- Ir (Fm-3m, #225), freestanding 0.77 nm (100) film, 4 atomic planes, ordered array of 6.7 F adatoms per nm² on the upper surface, at 300 K, current flow in the [001] direction: PBEsol + non-self-consistent spin-orbit coupling on rescaled r2SCAN geometries (remark: not checked against measurements) Sharvin conductance per unit width with E<sub>F</sub> shifted by -0.2 eV 13.5 G₀/nm, Sharvin conductance per unit width with E<sub>F</sub> shifted by -0.1 eV 13.1 G₀/nm, Sharvin conductance per unit width with E<sub>F</sub> shifted by +0.1 eV 13.1 G₀/nm, Sharvin conductance per unit width with E<sub>F</sub> shifted by +0.2 eV 11.8 G₀/nm